Calculated properties

AM05 predicts that SnAuSc (Pnma, #62) (remark: doubtful: it includes the strain energy of another functional's geometry) has an energy relative to the P-62m structure of 6.25 meV/atom.

r2SCAN+SOC predicts that RuZrSi (P2₁/m, #11) (remark: doubtful: it includes the strain energy of another functional's geometry) has an energy relative to the P-62m structure of 61.21 meV/atom.

PET-OMat-S (machine-learned potential) predicts that PdYMg (P6₃/mmc, #194) has an energy relative to the P-62m structure of 91.67 meV/atom.

HSE06 predicts that CaAs (P63/mmc) (started as NiAs type) (remark: doubtful: it includes the strain energy of another functional's geometry) has an energy relative to the P-62m structure of 393.2 meV/atom.

MS0 gives Ni₅Li (R32, #155) (remark: doubtful: it includes the strain energy of another functional's geometry) an energy relative to the P-62m structure of -28.45 meV/atom.

HISS gives IrZrSi (P2₁/m, #11) (remark: doubtful: it includes the strain energy of another functional's geometry) an energy relative to the P-62m structure of 25.82 meV/atom.

HSE06 gives RuHfGe (Ima2, #46) (remark: doubtful: it includes the strain energy of another functional's geometry) an energy relative to the P-62m structure of -21.10 meV/atom.

HSE06 predicts that Zn₅Ag (F4̄3m, #216) (remark: doubtful) has an energy relative to the P-62m structure of 61.22 meV/atom.

HSE06 gives titanium(II) oxide (F4̄3m, #216) (remark: doubtful: it includes the strain energy of another functional's geometry) an energy relative to the P-62m structure of 523.9 meV/atom.